Computed values

1. interstitial N in the subsurface of Si/Ti-terminated Ti$_{5}$Si$_{3}$(0001), 2 N adatoms per cell (4.2 nm⁻²), the most weakly bound one moved to its preferred site between 2.15 and 4.3 Å deep while the rest remain adsorbed: r²SCAN+rVV10 on rescaled rev-vdW-DF2 geometries (remark: the same calculation in rev-vdW-DF2 missed its lab check on pure metals; the slab may have a lower magnetic state; reference state: metastable, as a structure with one of the layer's atoms under the surface lies lower) relative energy vs. surface N -3.28 eV